First-principles data

When a Ru$_{Ti}$ center in rutile (TiO$_{2}$) (charge +1, spin 3/2, about D2h symmetry, nucleus: Ti with 6 O at 1.90 to 2.00 Å, 3.01 Å from the atom with the most spin, mean of 2 alike) is calculated with PBEsol on HSE06 geometries (remark: hardly checked against measurements for such a metal), the ⁴⁷Ti isotropic hyperfine coupling constant is -3.92 MHz and the axial component of the ⁴⁷Ti hyperfine tensor, (A∥ − a$_{iso}$)/2 is -0.52 MHz. We ran PBEsol on HSE06 geometries on a nearest-neighbor Si$_{N}$–Ti$_{Si}$ pair in beta-Si$_{3}$N$_{4}$ (charge +2, spin 3/2, on the N site with 3 Si at a mean 1.74 Å, about Cs symmetry, nucleus: Ti with 5 N at 2.34 to 2.75 Å and 3 Si at 2.56 to 2.66 Å, part of the defect and with the most spin) (remark: transition-metal guests' couplings missed their lab check; the ground state is unsure; much of the isotropic part may be the PAW potential's error; the orbital term is left out, and may be large) and found that its ⁴⁷Ti isotropic hyperfine coupling constant is 11.3 MHz. When an Os$_{Ti}$ center in tetragonal SrTiO$_{3}$ [I4/mcm] (charge +3, spin 1/2, about C1 symmetry, nucleus: Ti with 6 O at 1.86 to 2.11 Å, 4.0 Å from the atom with the most spin, mean of 2 alike) is calculated with PBEsol on HSE06 geometries (remark: hardly checked against measurements for such a metal; some of the distortion may be the host's own), the ⁴⁷Ti isotropic hyperfine coupling constant is 0.66 MHz and the axial component of the ⁴⁷Ti hyperfine tensor, (A∥ − a$_{iso}$)/2 is -0.08 MHz. We ran PBEsol on HSE06 geometries on a Ti$_{Hf}$ center in o-HfO$_{2}$ [Pca2$_{1}$] (charge -2, spin 1, about C1 symmetry, nucleus: Ti with 7 O at 2.15 to 2.40 Å, part of the defect and with the most spin) (remark: transition-metal guests' couplings missed their lab check; much of the isotropic part may be the PAW potential's error; the electron may be partly the host's own; the orbital term is left out, and may be large) and found that its ⁴⁷Ti isotropic hyperfine coupling constant is 29.7 MHz. When a nearest-neighbor Al$_{Mg}$–Ti$_{Mg}$ pair in MgO [Fm$\bar{3}$m] (charge +1, spin 1, about C2v symmetry, nucleus: Ti with 6 O at 2.14 to 2.17 Å, part of the defect and with the most spin) is calculated with r²SCAN on HSE06 geometries (remark: transition-metal guests' couplings missed their lab check; much of the isotropic part may be the PAW potential's error; the orbital term is left out, and may be large; in a test radical the isotropic part was over 25% off the all-electron value), the ⁴⁷Ti isotropic hyperfine coupling constant is 18.4 MHz. When F on O's site next to Ti on Hf's site in HfZrO4 [Pc] (polar orthorhombic phase, Hf and Zr in alternate (001) planes, charge +2, spin 1/2, on the O site with 1 Hf and 2 Zr at a mean 2.11 Å, about C1 symmetry, nucleus: Ti with 6 O at 1.88 to 2.11 Å and 1 F at 2.44 Å, part of the defect, 2.1 Å from the atom with the most spin) is calculated with DFT-HSE06 (remark: transition-metal guests' couplings missed their lab check; much of the isotropic part may be the PAW potential's error; the orbital term is left out, and may be large), the ⁴⁷Ti isotropic hyperfine coupling constant is 4.56 MHz. We ran PBEsol on HSE06 geometries on a Ti$_{i}$ center in Ge-I (at the measured lattice, charge +1, spin 3/2, about Td symmetry, nucleus: Ti with 10 Ge at 2.57 to 2.88 Å, part of the defect and with the most spin) (remark: transition-metal guests' couplings missed their lab check; much of the isotropic part may be the PAW potential's error; the orbital term is left out, and may be large) and found that its ⁴⁷Ti isotropic hyperfine coupling constant is 10.5 MHz. When Hf on Al's site next to Ti on Al's site in wurtzite AlN [P63mc] (charge -1, spin 3/2, about C1 symmetry, nucleus: Ti with 4 N at 2.07 to 2.18 Å, part of the defect and with the most spin) is calculated with DD-PBE0 on HSE06 geometries (remark: transition-metal guests' couplings missed their lab check; the ground state is unsure; much of the isotropic part may be the PAW potential's error; the orbital term is left out, and may be large), the ⁴⁷Ti isotropic hyperfine coupling constant is 4.06 MHz.